solid Sn(Me)Cl3, molecular crystal, space group Pna21 by rev-vdW-DF2 → dens. 2.590 g/cm³, shortest lattice parameter 6.345 Å, intermediate lattice parameter 9.260 Å, largest unit cell dimension 10.480 Å, lowest non-acoustic phonon frequency at the Gamma point 29 1/cm
wurtzite AlN co-doped with Zn (16.7% of cation sites) and Ge (16.7% of cation sites), fully relaxed, single Al$_{32}$Zn$_{8}$Ge$_{8}$N$_{48}$ SQS by r2SCAN+rVV10 → crystallographic density 4.260 g/cm³, effective frequency of polar phonons polarized perpendicular to c 613 1/cm, effective polar phonon frequency along c 581 1/cm
RhAl in Pm-3m, randomly placed interstitial O atoms, 11.8 per 100 lattice sites by PBEsol (remark: not fully relaxed) → volumetric mass density 7.71 g/cm³, relative volume difference from the pristine crystal with the same number of sites (uncertain by 0.5 percentage points or more) 9.7 %
tetragonal (P42/nmc) Hf0.5Zr0.5O2 with Ca on 3.12% of the cation sites and compensating vacancies on 1.56% of the O sites, clamped to the polar phase's (001) plane at 0% biaxial strain, in its own lowest orientation, one quasi-random Zr16Hf15CaO63 cell by r2SCAN+rVV10 → crystallographic density 8.008 g/cm³, effective phonon frequency of the polar modes 170 1/cm
polar orthorhombic (Pca21) HfO2 with Be on 3.12% of the cation sites and compensating vacancies on 1.56% of the O sites, (111) film at 0% biaxial strain, one quasi-random Hf31BeO63 cell by r2SCAN+rVV10 → crystallographic density 10.271 g/cm³, effective phonon frequency of the polar modes 310 1/cm
Zn-doped wurtzite Al$_{0.67}$Sc$_{0.33}$N with 6.25% cation substitution and compensating N vacancies on 2.08% of N sites, fully relaxed, single Al$_{29}$Sc$_{16}$Zn$_{3}$N$_{47}$ SQS by r2SCAN+rVV10 → crystallographic density 3.505 g/cm³, effective frequency of polar phonons polarized perpendicular to c 597 1/cm, effective polar phonon frequency along c 479 1/cm
wurtzite GaN with In on 8.33% of the cation sites, (0001) film at -1% biaxial strain, one quasi-random Ga44In4N48 cell by r2SCAN+rVV10 → crystallographic density 6.348 g/cm³, effective frequency of polar phonons polarized perpendicular to c 560 1/cm, effective polar phonon frequency along c 533 1/cm
Ge:ZrO$_{2}$, tetragonal P42/nmc, 6.25% cation-site substitution with 3.12% O-site vacancies that are not charge-compensated, fully relaxed, single Zr$_{30}$Ge$_{2}$O$_{62}$ SQS by r2SCAN+rVV10 → crystallographic density 5.998 g/cm³, effective phonon frequency of the polar modes 233 1/cm
polar orthorhombic (Pca21) Hf$_{0.5}$Zr$_{0.5}$O$_{2}$ with Cr on 12.5% of the cation sites and compensating vacancies on 3.12% of the O sites, fully relaxed, single Hf$_{14}$Zr$_{14}$Cr$_{4}$O$_{62}$ SQS by r2SCAN+rVV10 → crystallographic density 7.804 g/cm³, effective phonon frequency of the polar modes 306 1/cm
tetragonal ditungsten nitride in I4$_{1}$/amd, #141, H randomly substituted for N, 3.1 defects per 100 lattice sites, i.e. 9% of the N sublattice by PBEsol → volumetric mass density 17.9 g/cm³, relative volume difference from the pristine crystal with the same number of sites (uncertain by 0.5 percentage points or more) -0.6 %
structurally amorphous Al$_{3}$Y, structure obtained by quenching the liquid by PBEsol (remark: a learned potential made the glass) → mass-to-volume ratio m/V 3.51 g/cm³, volume change from the P63/mmc crystal with as many atoms (uncertain by 0.5 points or more) 4.8 %
orthorhombic (oIII, Pca2_1) HfO$_{2}$ with 4.69% of its oxygen sites left vacant without charge compensation, Hf$_{32}$O$_{61}$ supercell, zero stress by r2SCAN+rVV10 → crystallographic density 10.559 g/cm³, effective phonon frequency of the polar modes 317 1/cm
ZrO$_{2}$, tetragonal, S.G. P42/nmc, 6.25% of cation sites occupied by C, fully relaxed, single Zr$_{30}$C$_{2}$O$_{64}$ SQS by r2SCAN+rVV10 (remark: the tetragonal cell is distorted, and is tetragonal only on average) → crystallographic density 5.814 g/cm³, effective phonon frequency of the polar modes 271 1/cm
P21/c HfO$_{2}$ with 3.12% of the cations replaced by Si, fully relaxed, single Hf$_{31}$SiO$_{64}$ SQS by r2SCAN+rVV10 → crystallographic density 10.001 g/cm³, effective phonon frequency of the polar modes 347 1/cm
m-phase HfO$_{2}$ (P21/c), Y dopant at 6.25% of cation sites, O vacancies at 1.56% (charge-compensating) and 1.56% (uncompensated) of O sites, fully relaxed, single Hf$_{30}$Y$_{2}$O$_{62}$ SQS by r2SCAN+rVV10 → crystallographic density 9.805 g/cm³, effective phonon frequency of the polar modes 343 1/cm
polar orthorhombic (Pca21) HfO$_{2}$ with Al on 6.25% of the cation sites and compensating vacancies on 1.56% of the O sites, fully relaxed, single Hf$_{30}$Al$_{2}$O$_{63}$ SQS by r2SCAN+rVV10 → crystallographic density 10.138 g/cm³, effective phonon frequency of the polar modes 290 1/cm